Computed values

Calculations on Fe6CaP4 (space group #38) with r²SCAN yield a density of 5.98 g/cm³, an energy above competing phases of 79 meV/atom, a cohesive energy of 4.41 eV/atom and a states at Fermi level of 0.50 per eV per atom.
With r²SCAN linear response, mean field, we obtain for Co2Na5S4Br (space group #107) a mean-field Néel temperature by linear response of 490 K.